{"formula": "CsPbF3", "sg": "R3c", "xc": "HSE06", "computed band gap E_g [eV]": 4.80}